Calculated properties

At the r²SCAN level, carbon incorporated on the arsenic sublattice paired with a gallium antisite on the arsenic site in gallium monoarsenide (charge +1, atom: C with 4 Ga at 2.00 to 2.05 Å, part of the defect) (remark: the ground state's spin is unsure) shows a ground-state Bader charge of C of -1.23 e.
According to r2SCAN on r2SCAN+rVV10 geometries, a C atom (in C6H5CoO; bonded to H, 2 C and Co; one of 4 alike) of the adsorbed product of the step CoCp(CO)2 → Co(C5H5)(CO)* + CO* on adsorbate-free Ti (0001) facet (coverage 0.84 per nm²) (remark: the product may have lower forms) has a ground-state Bader charge of C of -0.12 e, a C Bader charge (core-hole state, incl. hole charge) of -1.24 e, a number of electrons gained by the adsorbate on core-hole formation from Bader analysis, which overestimates the charge transfer of 0.66 and a range of initial-state C 1s core-level shifts among like atoms (max − min) of 0.14 eV.